DFT results

compound & symmetry & functional & result \\
\hline
La6Ge2Te3S & C2/m & r2SCAN+rVV10 & atomic volume 31.4 Å³/atom \\
NaTl$_2$Rh$_3$O$_8$ & R3m & r²SCAN & atomic volume 13.2 Å³/atom \\
MnBPO$_4$(OH)$_2$ & P3$_1$21 & r2SCAN+U & Mn 3d electron count per atom (filled states) 5.2; manganese 3d band centre (filled states only, valence band top at zero) -1.83 eV; H 1s electron count per atom (filled states) 0.3; hydrogen 1s band centre (filled states only, valence band top at zero) -7.57 eV; B 2p electron count per atom (filled states) 1.1; boron 2p band centre (filled states only, valence band top at zero) -7.26 eV \\
K2SrNp2O7 & I4/mmm & r2SCAN+U & K 3p electron count per atom (filled states) 6.0; potassium 3p band centre (filled states only, valence band top at zero) -13.83 eV; Np 6d electron count per atom (filled states) 1.6; neptunium 6d band centre (filled states only, valence band top at zero) -4.41 eV; Np 5f electron count per atom (filled states) 3.6; neptunium 5f band centre (filled states only, valence band top at zero) -2.05 eV \\